Calculated properties

Crystal & Symmetry & System & Theory & Remark & Result \\
\hline
Ba$_2$Au$_5$Ag$_5$ & Pmmm & $\mathrm{Ca_{Ba}}$ (next to 12 Ag and 6 Au), 1 of 4 replaced & r2SCAN+SOC & doubtful: it includes the strain energy of another functional's geometry & ΔE$_{sub}$ 0.06 eV \\
MgCd$_2$S$_2$Se (100) surface & Imm2 & 10.4 Å thick film & HSE & - & surface energy per unit area 0.44 J m⁻² \\
ordered GaTe$_{0.5}$S$_{0.5}$ & - & $\mathrm{Si_{Ga}}$ (next to 1 Ga, 1 S and 2 Te) in a sheet, 1 of 16 replaced & GGA-PBEsol & doubtful & ΔE$_{sub}$ 1.22 eV \\
CaPtSi (001) surface & P2$_1$3 & 6.3 Å thick film & HSE & doubtful: it includes the strain energy of another functional's geometry & surface energy per unit area 1.34 J m⁻² \\
LuPtAl (010) surface & Pnma & 8.7 Å thick film & GGA-PBEsol & - & WF 4.16 eV \\
Ta$_5$B$_2$P & Fmmm & $\mathrm{Sn_{Ta}}$ (4-fold site), 1 of 20 replaced & LDA & doubtful: it includes the strain energy of another functional's geometry & ΔE$_{sub}$ 3.94 eV \\
Mn$_3$N$_2$ & P4/mmm & $\mathrm{Zn_{Mn}}$ (5-fold site), 1 of 24 replaced & r²SCAN & - & a 2.963 Å; c 12.06 Å; average distance from the dopant site to its 5 nearest neighbors 2.197 Å; relative change in mean atomic volume 0.140 % \\
Fe6IrGa & R-3m & neutral Ir vacancy, 32-atom cell, from the pure elements & mBEEF & doubtful: it includes the strain energy of another functional's geometry & defect formation energy 2.50 eV \\
Tl$_4$InBr$_5$ & I4/m & - & LDA & - & calculated minimum vertical band gap 1.786 eV \\
TaBSe & R$\bar{3}$m & atomically thin sheet, number of layers: 2 & HSE06+D3(BJ) & - & average DOS within approximately ±0.2 eV of the Fermi level 0.156 states/eV per atom \\
ZrVCo4 & F-43m & - & GGA-PBEsol & doubtful & average DOS within approximately ±0.4 eV of the Fermi level 1.588 states/eV per atom; spin polarization P close to the Fermi level -25.36 %; largest local magnetic moment (spin contribution) 0.807 μ_B \\
InAl$_2$Sb$_3$ & C2 & - & PBEsol+D3 & - & calculated minimum vertical band gap 0.805 eV \\
Ag$_8$Cu & P$\bar{1}$ & - & r2SCAN+SOC & doubtful: it includes the strain energy of another functional's geometry & formation energy from the elements 0.04 eV per atom \\
Ba$_2$CdB$_2$O$_6$ (100) surface & C2/m & 8.5 Å thick film & r²SCAN & - & surface energy per unit area 0.80 J m⁻² \\
Pt$_9$In$_2$Bi & P4/mmm & neutral $\mathrm{Bi_{In}}$, 24-atom supercell, elemental reference states & mBEEF & doubtful: it includes the strain energy of another functional's geometry & defect formation energy 1.75 eV \\
CaAg$_2$In$_5$ & Immm & $\mathrm{Cu_{Ag}}$, 1 of 6 replaced & r²SCAN & - & a 4.340 Å; b-axis length 8.206 Å; c 10.81 Å; average distance from the dopant site to its 9 nearest neighbors 2.919 Å; relative change in mean atomic volume -1.506 % \\
RbLi2F3 & I4/mmm & (100) surface, 7.7 Å film & HISS & - & calculated band gap 8.48 eV \\
ordered In$_{0.25}$Ga$_{0.75}$Se$_{0.75}$S$_{0.25}$ & Pm & atomically thin sheet, number of layers: 1 & HSE06+D3 & doubtful & electron affinity 3.69 eV \\
Mg$_4$YCu & Cmmm & $\mathrm{Al_{Mg}}$ (site 6 of 6), 1 of 32 replaced & GGA-PBEsol & - & ΔE$_{sub}$ -0.11 eV \\
SnGe9 & Imm2 & neutral O interstitial, 30-atom cell, Ge-rich & r²SCAN & - & defect formation energy -1.44 eV \\
CsRbTe$_3$ & Cmc2$_1$ & - & PET-OMAD-S (machine-learned potential) & - & polycrystalline shear modulus in the Voigt-Reuss-Hill approximation 8.40 GPa; E$_{VRH}$ 21.47 GPa; Poisson's ratio (Hill) 0.278; longitudinal acoustic velocity (polycrystalline average) 2.366 km/s; v$_t$ (polycrystal) 1.311 km/s; Debye temperature from elastic constants 126.2 K \\
Pt$_2$Pd$_8$Bi & C2/m & - & r²SCAN & - & average DOS within approximately ±0.4 eV of the Fermi level 1.162 states/eV per atom \\
monoclinic Ga$_2$Se$_3$ & - & $\mathrm{Bi_{Se}}$ (site 2 of 3), 1 of 30 replaced & mBEEF & doubtful: it includes the strain energy of another functional's geometry & ΔE$_{sub}$ 1.96 eV \\
Sc4SiPS2 & I-4m2 & (100) surface, 10.5 Å film & HISS & - & calculated band gap 0.00 eV \\